We ran transition-state theory on rev-vdW-DF2//r²SCAN+rVV10 on the reaction O-H* + Mo(C6H6)2 → O-Mo(C6H6)(C6H6·H)* on amorphous WO₃ with 4.1 OH/nm² (model of the native oxide on W) (supercell area 1.46 nm², p_gas = 10 Pa) (remark: this method missed its lab check on sticking probabilities; a lower path may exist; a spin crossing wasn't calculated; an electron probably moves on adsorption; may be too low, as electrons probably enter the slab's coarsely sampled conduction band; one patch of a glass that a learned potential made; the adsorbed molecule is an ion; the path was followed in a higher electronic state; with estimated vibrations) and found that its log10 of the surface reaction rate constant relative to the adsorbed state, k in s⁻¹, T = 250 °C is 1.2.
We ran transition-state theory on optB88-vdW//r²SCAN+rVV10 on the reaction SiMe3(NMe2) → SiMe3* + NMe2* (with further changes of bonds; SiMe3(NMe2) = (dimethylamino)trimethylsilane) on Cu2O(100) with 5.6 bridging OH per nm² (a model of copper's native oxide) (1.43 nm² cell, gas at 10 Pa) (remark: r2SCAN+rVV10 missed its lab check on sticking probabilities; with estimated vibrations) and found that its log10 of the surface reaction rate constant relative to the adsorbed state, k in s⁻¹, T = 250 °C is -3.7.
We ran transition-state theory on optB88-vdW//r²SCAN+rVV10 on the reaction [C6H4N3]* + Ru(EtCp)2 → EtCp* + [C6H4N3]Ru(EtCp)* (Ru(EtCp)2 = bis(ethylcyclopentadienyl)ruthenium) at a full inhibitor layer of benzotriazole (bound by benzotriazole → C6H4N3* + ½ H2; 5.0 per nm²), less one molecule per cell, on bare TiN(100) (1.78 nm² cell, gas at 10 Pa) (remark: not checked against measurements; from a constrained structure, not a true saddle; with estimated vibrations) and found that its log10 of the surface reaction rate constant relative to the adsorbed state, k in s⁻¹, T = 250 °C is -75.7.
When the reaction C3H9Si* + H2 → C3H10Si + H* at a full inhibitor layer of (dimethylamino)trimethylsilane (bound by SiMe3(NMe2) + H* → SiC3H9* + C2H7N; 3.0 per nm²) on monoclinic ZrO₂(-111), hydroxylated (4.5 bridging OH per nm²) (supercell area 1.33 nm², p_gas = 10 Pa) is calculated with transition-state theory on HSE06-D3(BJ)//r²SCAN+rVV10 (remark: r2SCAN+rVV10 missed its lab check on layers' densities and losses; with estimated vibrations), the log10 of the surface reaction rate constant relative to the adsorbed state, k in s⁻¹, T = 250 °C is -10.8.
We ran transition-state theory on optB88-vdW//r²SCAN+rVV10 on the reaction [C2H5S]* + Ru(EtCp)2 → EtCp* + [C2H5S]Ru(EtCp) (Ru(EtCp)2 = bis(ethylcyclopentadienyl)ruthenium) at a full inhibitor layer of diethyl disulfide (bound by Et2S2 → 2 C2H5S*; 2.5 per nm²) on pristine Ru(0001) (supercell area 1.57 nm², p_gas = 10 Pa) (remark: not checked against measurements; from a constrained structure, not a true saddle; with estimated vibrations) and found that its log10 of the surface reaction rate constant relative to the adsorbed state, k in s⁻¹, T = 250 °C is -22.7.
When the reaction O-H* + Hf(MeCp)2Me2 → O-Hf(MeCp)2Me* + CH4 (Hf(MeCp)2Me2 = dimethylbis(methylcyclopentadienyl)hafnium) at a full inhibitor layer of acetic acid (bound by AcOH + OH* → C2H3O2* + H2O; 3.4 per nm²) on OH-terminated amorphous SiO₂ (4.1 OH nm⁻²) (supercell area 1.45 nm², p_gas = 10 Pa) is calculated with transition-state theory on optB88-vdW//r²SCAN+rVV10 (remark: not checked against measurements; one patch of a glass that a learned potential made; the slab has a lower form; with estimated vibrations), the log10 of the surface reaction rate constant relative to the adsorbed state, k in s⁻¹, T = 250 °C is -2.6.
We ran transition-state theory on optB88-vdW//r²SCAN+rVV10 on the reaction Hf(NMe2)4 → Hf(NMe2)3* + NMe2* (Hf(NMe2)4 = tetrakis(dimethylamido)hafnium) at a full inhibitor layer of (diethylamino)trimethylsilane (bound by SiMe3(NEt2) → SiC7H18N* + ½ H2; 2.0 per nm²) on pristine W(110) (supercell area 1.48 nm², p_gas = 10 Pa) (remark: not checked against measurements; an unconfirmed saddle; its electronic state is in doubt; other bonds change too; the inhibitors move aside, over an unknown barrier; with estimated vibrations) and found that its log10 of the surface reaction rate constant relative to the adsorbed state, k in s⁻¹, T = 250 °C is -12.9.
When the reaction MoCl5 → MoCl4(NH)* + Cl* (in which its Mo-Cl bond parts, with what it took from the surface in brackets) on AlN(0001) with 3/4 ML NH₂ and 1/4 ML NH₃ on the top-layer Al atoms (supercell area 1.00 nm², p_gas = 10 Pa) is calculated with transition-state theory on optB88-vdW//r²SCAN+rVV10 (remark: r2SCAN+rVV10 missed its lab check on sticking probabilities; includes a surface proton's move; other bonds change too; the polar slab has an unscreened field; with estimated vibrations), the log10 of the surface reaction rate constant relative to the adsorbed state, k in s⁻¹, T = 250 °C is 0.4.
We ran transition-state theory on optB88-vdW//r²SCAN+rVV10 on the reaction [C11H19O2]* + MoCl5 → Cl* + [C11H19O2]MoCl4 at a full inhibitor layer of 2,2,6,6-tetramethyl-3,5-heptanedione (enol) (bound by Hthd + NH2* → C11H19O2* + NH3; 1.7 per nm²) on amorphous Si3N4 with 4.3 NH2 and 4.3 NH per nm² (1.16 nm² cell, gas at 10 Pa) (remark: not checked against measurements; a structure isn't fully relaxed; from a constrained structure, not a true saddle; its edge-sharing tetrahedra may be unusually reactive; its electronic state is in doubt; one patch of a glass that a learned potential made; the slab has a lower form; with estimated vibrations) and found that its log10 of the surface reaction rate constant relative to the adsorbed state, k in s⁻¹, T = 400 °C is -28.8.
We ran transition-state theory on HSE06-D3(BJ)//r²SCAN+rVV10 on the reaction AlMe2(OiPr) → AlMe(OiPr)* + Me* (AlMe2(OiPr) = isopropoxodimethylaluminium) on OH-terminated amorphous HfO₂ (6.7 OH nm⁻²) (supercell area 1.19 nm², p_gas = 10 Pa) (remark: r2SCAN+rVV10 missed its lab check on sticking probabilities; includes a rearrangement of the surface; one patch of a glass that a learned potential made; with estimated vibrations) and found that its log10 of the surface reaction rate constant relative to the adsorbed state, k in s⁻¹, T = 250 °C is 5.2.
We ran transition-state theory on rev-vdW-DF2//r²SCAN+rVV10 on the reaction O-H* + HfCp2Cl2 → O-Hf(C5H5)Cl2* + CpH (with further changes of bonds; HfCp2Cl2 = dichlorobis(cyclopentadienyl)hafnium) on OH-terminated amorphous TiO₂ (4.1 OH nm⁻²) (supercell area 1.46 nm², p_gas = 10 Pa) (remark: this method missed its lab check on sticking probabilities; one patch of a glass that a learned potential made; with estimated vibrations) and found that its log10 of the surface reaction rate constant relative to the adsorbed state, k in s⁻¹, T = 250 °C is 6.3.
We ran transition-state theory on HSE06-D3(BJ)//r²SCAN+rVV10 on the reaction Mo(cht)(CO)3 → Mo(cht)(CO)2* + CO (Mo(cht)(CO)3 = tricarbonyl(cycloheptatriene)molybdenum) at a full inhibitor layer of ethanol (bound by EtOH + OH* → C2H5O* + H2O; 5.4 per nm²) on OH-terminated amorphous Al₂O₃ (7.2 OH nm⁻²) (supercell area 1.11 nm², p_gas = 10 Pa) (remark: not checked against measurements; from a constrained structure, not a true saddle; one patch of a glass that a learned potential made; the slab has a lower form; with estimated vibrations) and found that its log10 of the surface reaction rate constant relative to the adsorbed state, k in s⁻¹, T = 250 °C is -39.8.
When the reaction Ti(NMe2)4 → Ti(NMe2)3* + NMe2* (Ti(NMe2)4 = tetrakis(dimethylamido)titanium) on pristine Mo(110) (supercell area 1.12 nm², p_gas = 10 Pa) is calculated with transition-state theory on rev-vdW-DF2//r²SCAN+rVV10 (remark: this method missed its lab check on sticking probabilities; with estimated vibrations), the log10 of the surface reaction rate constant relative to the adsorbed state, k in s⁻¹, T = 250 °C is 8.5.
We ran transition-state theory on rev-vdW-DF2//r²SCAN+rVV10 on the reaction Hf(NMe2)4 → Hf(NMe2)3* + NMe2* (Hf(NMe2)4 = tetrakis(dimethylamido)hafnium) at a full inhibitor layer of trimethoxy(propyl)silane (bound by Si(nPr)(OMe)3 → SiC5H13O2* + CH3O*; 1.3 per nm²) on bare C54-TiSi2(001) (1.57 nm² cell, gas at 10 Pa) (remark: not checked against measurements; from a constrained structure, not a true saddle; the slab has a lower form; with estimated vibrations) and found that its log10 of the surface reaction rate constant relative to the adsorbed state, k in s⁻¹, T = 250 °C is -10.8.
When the reaction HfCp(NMe2)3 → Hf(C5H5)(NMe2)2* + NMe2* (HfCp(NMe2)3 = (cyclopentadienyl)tris(dimethylamido)hafnium) at a full inhibitor layer of 1-hexyne (bound by BuCCH → C6H9* + ½ H2; 6.1 per nm²) on pristine Cu(111) (supercell area 1.48 nm², p_gas = 10 Pa) is calculated with transition-state theory on rev-vdW-DF2//r²SCAN+rVV10 (remark: not checked against measurements; a surface atom is drawn up, over an unknown barrier; from a constrained structure, not a true saddle; its electronic state is in doubt; with estimated vibrations), the log10 of the surface reaction rate constant relative to the adsorbed state, k in s⁻¹, T = 250 °C is -30.2.
When the reaction GeH4 → GeH3* + H* (with the H going to the surface's N or O, opening one of the surface's Si-N bonds) on amorphous Si2N2O with 1.7 NH2, 3.4 OH and 3.4 NH per nm² (1.18 nm² cell, gas at 10 Pa) is calculated with transition-state theory on rev-vdW-DF2//r²SCAN+rVV10 (remark: this method missed its lab check on sticking probabilities; an unconfirmed saddle; its edge-sharing tetrahedra may be unusually reactive; one patch of a glass that a learned potential made; the slab has a lower form; with estimated vibrations), the log10 of the surface reaction rate constant relative to the adsorbed state, k in s⁻¹, T = 250 °C is -4.1.